Computed values

crystal  space group  case  method  remark  result
OsGa2  I4/mmm, #139  -  r²SCAN's bands fitted to HSE06's (with spin-orbit coupling)  -  bandgap of the input band structure (HSE06 with spin-orbit coupling, negative if the bands overlap) 0.51 eV
AlSbO4  Cmm2  gap: G0W0, wavelength: 589, thickness: 500  r²SCAN with independent particles and G0W0's gap, where absorption reaches 1 per μm  1.96 eV above the gap  absorption onset (α = 1 μm⁻¹) 4.26 eV
BS (boron monosulfide)  P-3m1, #164  -  HSE06+D3  -  enthalpy of formation -0.51 eV per atom
LiNi4Be3(110) surface  Im-3m, #229  no spin  r²SCAN  -  γ_surf 2.24 J/m^2